Calculated properties

Calculations on ScRhGa5 (P4/mmm) with r²SCAN yield an absorption cross section per particle volume (C_abs/V) for a small sphere immersed in water, 400 to 700 nm of 13 μm²/μm³ and an absorption cross section per particle volume (C_abs/V) for a small sphere immersed in water, 700 to 1350 nm of 5.3 μm²/μm³. Calculations on MgAg6In (Amm2) with r²SCAN yield an absorption cross section per particle volume (C_abs/V) for a small sphere immersed in water, 400 to 700 nm of 24 μm²/μm³ and an absorption cross section per particle volume (C_abs/V) for a small sphere immersed in water, 700 to 1350 nm of 1.3 μm²/μm³. Calculations on Ta3NbC2As2 (P3m1) with r²SCAN yield an absorption cross section per particle volume (C_abs/V) for a small sphere immersed in water, 400 to 700 nm of 14 μm²/μm³ and an absorption cross section per particle volume (C_abs/V) for a small sphere immersed in water, 700 to 1350 nm of 4.8 μm²/μm³. With r²SCAN, we obtain for Sr2Ir4ZnGa3 (P-4m2) an absorption cross section per particle volume (C_abs/V) for a small sphere immersed in water, 400 to 700 nm of 16 μm²/μm³ and an absorption cross section per particle volume (C_abs/V) for a small sphere immersed in water, 700 to 1350 nm of 5.3 μm²/μm³. Calculations on CaLa2Mg9 (R-3m) with r²SCAN yield an absorption cross section per particle volume (C_abs/V) for a small sphere immersed in water, 400 to 700 nm of 19 μm²/μm³ and an absorption cross section per particle volume (C_abs/V) for a small sphere immersed in water, 700 to 1350 nm of 4.5 μm²/μm³. Calculations on TiPd8In2 (C2/m) with r²SCAN yield an absorption cross section per particle volume (C_abs/V) for a small sphere immersed in water, 400 to 700 nm of 13 μm²/μm³ and an absorption cross section per particle volume (C_abs/V) for a small sphere immersed in water, 700 to 1350 nm of 3.8 μm²/μm³. Calculations on AgAuZn2 (Cm) with r²SCAN yield an absorption cross section per particle volume (C_abs/V) for a small sphere immersed in water, 400 to 700 nm of 16 μm²/μm³ and an absorption cross section per particle volume (C_abs/V) for a small sphere immersed in water, 700 to 1350 nm of 2.5 μm²/μm³. With r²SCAN, we obtain for Sc2ZrAl (I4/mmm) an absorption cross section per particle volume (C_abs/V) for a small sphere immersed in water, 400 to 700 nm of 17 μm²/μm³ and an absorption cross section per particle volume (C_abs/V) for a small sphere immersed in water, 700 to 1350 nm of 4.9 μm²/μm³. Calculations on ErIr3B2 (P6/mmm) with r²SCAN yield an absorption cross section per particle volume (C_abs/V) for a small sphere immersed in water, 400 to 700 nm of 15 μm²/μm³ and an absorption cross section per particle volume (C_abs/V) for a small sphere immersed in water, 700 to 1350 nm of 4.8 μm²/μm³. Calculations on La2VZnN (P4/mmm) with r²SCAN yield an absorption cross section per particle volume (C_abs/V) for a small sphere immersed in water, 400 to 700 nm of 18 μm²/μm³ and an absorption cross section per particle volume (C_abs/V) for a small sphere immersed in water, 700 to 1350 nm of 6.1 μm²/μm³. Calculations on Au4ZnBi (P4/mmm) with r²SCAN yield an absorption cross section per particle volume (C_abs/V) for a small sphere immersed in water, 400 to 700 nm of 17 μm²/μm³ and an absorption cross section per particle volume (C_abs/V) for a small sphere immersed in water, 700 to 1350 nm of 2.0 μm²/μm³. With r²SCAN, we obtain for Sc2FeAgC (P4/mmm) an absorption cross section per particle volume (C_abs/V) for a small sphere immersed in water, 400 to 700 nm of 19 μm²/μm³ and an absorption cross section per particle volume (C_abs/V) for a small sphere immersed in water, 700 to 1350 nm of 8.8 μm²/μm³. With r2SCAN+rVV10, we obtain for LaAgSb2 (P4/nmm) an absorption cross section per particle volume (C_abs/V) for a small sphere immersed in water, 400 to 700 nm of 12 μm²/μm³ and an absorption cross section per particle volume (C_abs/V) for a small sphere immersed in water, 700 to 1350 nm of 7.3 μm²/μm³. Calculations on BaMgPt2Ga (I-4m2) with r²SCAN yield an absorption cross section per particle volume (C_abs/V) for a small sphere immersed in water, 400 to 700 nm of 23 μm²/μm³ and an absorption cross section per particle volume (C_abs/V) for a small sphere immersed in water, 700 to 1350 nm of 6.3 μm²/μm³. With r²SCAN, we obtain for Y5Ru2Au (I4/mcm) an absorption cross section per particle volume (C_abs/V) for a small sphere immersed in water, 400 to 700 nm of 15 μm²/μm³ and an absorption cross section per particle volume (C_abs/V) for a small sphere immersed in water, 700 to 1350 nm of 4.3 μm²/μm³. Calculations on Zr6RuIn (R-3) with r²SCAN yield an absorption cross section per particle volume (C_abs/V) for a small sphere immersed in water, 400 to 700 nm of 14 μm²/μm³ and an absorption cross section per particle volume (C_abs/V) for a small sphere immersed in water, 700 to 1350 nm of 4.4 μm²/μm³. With r²SCAN, we obtain for Zr2Cu3Zn (P63/mmc) an absorption cross section per particle volume (C_abs/V) for a small sphere immersed in water, 400 to 700 nm of 18 μm²/μm³ and an absorption cross section per particle volume (C_abs/V) for a small sphere immersed in water, 700 to 1350 nm of 4.3 μm²/μm³. Calculations on Hf2PdGa (P4/mmm) with r²SCAN yield an absorption cross section per particle volume (C_abs/V) for a small sphere immersed in water, 400 to 700 nm of 16 μm²/μm³ and an absorption cross section per particle volume (C_abs/V) for a small sphere immersed in water, 700 to 1350 nm of 5.5 μm²/μm³. Calculations on La2NiAg (P21/m) with r²SCAN yield an absorption cross section per particle volume (C_abs/V) for a small sphere immersed in water, 400 to 700 nm of 21 μm²/μm³ and an absorption cross section per particle volume (C_abs/V) for a small sphere immersed in water, 700 to 1350 nm of 6.0 μm²/μm³. With r²SCAN, we obtain for V4SiC2S (P-6m2) an absorption cross section per particle volume (C_abs/V) for a small sphere immersed in water, 400 to 700 nm of 16 μm²/μm³ and an absorption cross section per particle volume (C_abs/V) for a small sphere immersed in water, 700 to 1350 nm of 4.8 μm²/μm³. Calculations on Y2GaSe (R-3m) with r²SCAN yield an absorption cross section per particle volume (C_abs/V) for a small sphere immersed in water, 400 to 700 nm of 25 μm²/μm³ and an absorption cross section per particle volume (C_abs/V) for a small sphere immersed in water, 700 to 1350 nm of 6.9 μm²/μm³. With r²SCAN, we obtain for LaRh2Cu3 (P6/mmm) an absorption cross section per particle volume (C_abs/V) for a small sphere immersed in water, 400 to 700 nm of 15 μm²/μm³ and an absorption cross section per particle volume (C_abs/V) for a small sphere immersed in water, 700 to 1350 nm of 3.1 μm²/μm³. With r²SCAN, we obtain for Ti10Ga3As3 (P-62m) an absorption cross section per particle volume (C_abs/V) for a small sphere immersed in water, 400 to 700 nm of 17 μm²/μm³ and an absorption cross section per particle volume (C_abs/V) for a small sphere immersed in water, 700 to 1350 nm of 4.4 μm²/μm³. With r²SCAN, we obtain for Y2ScMgN (P4/mmm) an absorption cross section per particle volume (C_abs/V) for a small sphere immersed in water, 400 to 700 nm of 17 μm²/μm³ and an absorption cross section per particle volume (C_abs/V) for a small sphere immersed in water, 700 to 1350 nm of 6.9 μm²/μm³.